Computed values

1. C6H6N2OS2 (space group P21): r²SCAN+rVV10 average Bader charge of C 0.03 e, average Bader charge of H 0.20 e, average Bader charge of O -1.28 e, average Bader charge of N -1.38 e, average Bader charge of S 1.35 e
2. CsLi6BiO6 (space group R-3m): DFT (r2SCAN) in-plane (ab) hole effective mass 1.7 m₀, effective hole mass along the crystallographic c axis 1.9 m₀
3. InFeO3 (space group R-3): r²SCAN+U electron band mass 4.80 m₀
4. Ca2AuP (space group P21/m): DFT (r2SCAN) energy above hull (E_hull) 21 meV per atom, atomization energy per atom 3.85 eV/atom, calculated density 5.41 g cm⁻³, SOC-corrected formation energy -1.096 eV/atom
5. MgIrGe (space group P4/nmm): DFT (r2SCAN) zz component of the Mg electric-field-gradient tensor in its principal axis system -1.49 ×10²¹ V/m², EFG asymmetry parameter η at the Mg site 0.00, size of the Mg NMR quadrupolar coupling CQ 7.18 MHz, highest ν_NQR(Mg) 2.15 MHz, zz component of the Ge electric-field-gradient tensor in its principal axis system -6.78 ×10²¹ V/m², EFG asymmetry parameter η at the Ge site 0.00
6. KHgRhCl6 (space group P-31c): r²SCAN+rVV10 mean Bader basin volume V_Bader of K 21.4 Å³, mean Bader basin volume V_Bader of Hg 20.5 Å³, mean Bader basin volume V_Bader of Rh 13.1 Å³, mean Bader basin volume V_Bader of Cl 30.7 Å³
7. FeIr3Ga2 (space group P4/mmm): DFT (r2SCAN) V/N 13.7 A^3/atom
8. KCaUCl6 (space group P-31c): r²SCAN+U shifted to the HSE06 gap lowest photon energy with direct absorption coefficient α_dir ≥ 1 μm⁻¹ 3.33 eV, calculated optical absorption onset relative to Eg 0.00 eV, lowest photon energy with direct absorption coefficient α_dir ≥ 10 μm⁻¹ 3.67 eV, absorption coefficient at 589 nm from direct transitions 0.00 per μm, η_max of an ideal 0.5 μm thick solar cell (direct transitions only) 1.8 %
9. Ga2Cu2PdNiTi2 (space group P-4m2): DFT (r2SCAN) mean imaginary dielectric constant ε₂ due to interband transitions at wavelengths of 800 to 2500 nm 32
10. Ra2MnO6H6 (space group P21/c): r²SCAN+U formation energy from the elements -1.79 eV/atom
11. SnAg2SrSe2S2 (space group C2): r²SCAN+rVV10 stiffness matrix element C46 -0.1 GPa
12. GaZnAu2Mg (space group P3m1): DFT (r2SCAN) ε″ (interband, 3 eV) 18, ε″ (interband, 5 eV) 3.6